compound & method & remark & result \\
\hline
amorphous B61Si39 oxynitride with 11% N & r2SCAN with HSE06's shift & a learned potential made the glass & calculated Tauc band gap 6.21 eV; real part of the refractive index at 633 nm 1.512 \\
amorphous Ge40Te37Se23 & r2SCAN with HSE06's shift & a learned potential made the glass; this method failed a lab check: Tauc gap, between like materials & calculated Tauc band gap 0.591 eV \\
amorphous 75SiO2–12.5B2O3–12.5P2O5 (mol%) & r2SCAN with HSE06's shift & a learned potential made the glass & calculated Tauc band gap 7.43 eV; real part of the refractive index at 633 nm 1.468 \\
amorphous Sn71Ga15In14 oxide & r2SCAN with HSE06's shift & a learned potential made the glass & calculated Tauc band gap 2.29 eV; real part of the refractive index at 633 nm 2.066 \\